| compound | system | method | remark | transferred electron density Δn (bottom layer → top layer) [×10¹² cm⁻²] |
|---|---|---|---|---|
| a parallel bilayer of MoS2 in AbA BcB stacking | at -4% biaxial strain, sites lettered from the bottom, anions in capitals | r²SCAN+rVV10 | not checked against measurements | 1.24 |
| rhombohedral-stacked WS2 bilayer in the AbA BcB configuration | at 8 GPa vertical pressure, sites listed from the bottom up, capitals for anions | r²SCAN+rVV10 | not checked against measurements | 5.52 |
| a parallel bilayer of MoSe2 in AbA BcB stacking | at -1% biaxial strain, sites lettered from the bottom, anions in capitals | r²SCAN+rVV10 | not checked against measurements | 1.35 |
| van der Waals stack of two identically oriented H-MoTe2 monolayers arranged as AbA BcB | ε_biaxial = +4%, registry given bottom first, anions in caps | r²SCAN+rVV10 | not checked against measurements | 2.26 |